Computed values

rhombohedral Bi2FeAlO6 [R3], under +2.25% shear between [0001] and [11-20] by PBEsol => largest spin moment on one atom 3.949 μB, energy relative to the unstrained cell 0.894 meV/atom, shear stress 1.122 GPa
trigonal SbAlAs2 [P3m1] by PET-OMat-S (machine-learned potential) => elastic constant C11 57.12 GPa, elastic constant C12 72.16 GPa, elastic constant C13 23.42 GPa, elastic constant C33 44.76 GPa, elastic constant C44 21.60 GPa
trigonal HfTa2NbN4 [P3m1], P3m1 atomic arrangement with 10% mixed pairs by PBE => formation energy -1.33 eV/atom
tetragonal CeLaSb2Te2 [P4mm] by PET-OMat-S (machine-learned potential) => lowest optical phonon at the zone centre (negative if imaginary) 53.40 cm⁻¹
rhombohedral LiBiTiSnO6 [R3] by r2SCAN (remark: doubtful) => electron effective mass 4.37 m_e
monoclinic ordered In0.5Ga0.5P0.5As0.5 [Pm], (100) plane strained biaxially by +2.4% by HSE06@PBE => computed smallest direct gap 0.966 eV
triclinic ordered Na0.4Li0.6FeO2 [P-1] by PBE+U => lattice constant a 5.240 Å, lattice constant b 6.202 Å, lattice constant c 6.877 Å
Ge3N4 [P31c], +1% biaxial strain in the (0001) plane by r2SCAN (remark: doubtful) => hole mass (harmonic mean over directions) 1.335 m_e
hexagonal HfSTe [P-6m2] by PBE+D3(BJ) => density 7.632 g/cm³, mean distance to the nearest neighbour 2.724 Å, lattice constant a 3.612 Å, lattice constant c 13.02 Å, mean distance from the Hf site to its 6 nearest neighbours 2.724 Å
cubic Au [Fm-3m] by EAM (force field) => bulk modulus 167 GPa [measured: bulk modulus = 173.5 GPa (fcc, 298 K)]
tetragonal PtCdC2 [P4/nmm] by PBE => volume 13.9 Å³/atom
rock-salt TaC, +3% uniaxial deformation along [001] by revPBE (remark: doubtful) => energy relative to the unstrained cell 20.47 meV/atom